Computed values

- rhombohedral BaTiF6(11-20)/cubic LiBr(110): r2SCAN+rVV10 work of separation 0.30 J/m², shortest distance across 1.90 Å, interface dipole -0.67 eV
- trigonal Sb2Te(0001)/orthorhombic Ag5SbS4(110): r2SCAN+rVV10 (remark: this method failed a lab check: work of separation) work of separation 0.31 J/m²
- tetragonal GeO2(100)/monoclinic InTaO4(010): r2SCAN+rVV10 work of separation 0.32 J/m², shortest distance across 2.53 Å, interface dipole -0.27 eV
- rock-salt ThSe(100)/orthorhombic KAuO2(010): r2SCAN+rVV10 (remark: this method failed a lab check: work of separation) work of separation 0.21 J/m²
- tetragonal Fe2B(001)/rhombohedral BaSiF6(10-10): r2SCAN+rVV10 (remark: this method failed a lab check: work of separation) work of separation 0.25 J/m²
- La-terminated X1 oxyorthosilicate-type La2SiO5(010) with a Re(0001) overlayer: r2SCAN+rVV10 (remark: this method failed a lab check: a work of adhesion's change between two substrates) work of separation 1.26 J/m², work of adhesion (at most twice the metal's surface energy) 1.26 J/m², contact angle 127 degrees
- I41/amd BaCu2O2(112) on P-3m1 AgScSe2(10-10): r2SCAN+rVV10 work of separation 2.03 J/m², shortest distance across 1.90 Å, interface dipole -1.37 eV
- rhombohedral CdCN2(01-12)/orthorhombic Bi2TeO6(010): r2SCAN+rVV10 work of separation 0.83 J/m², shortest distance across 2.25 Å, interface dipole -1.29 eV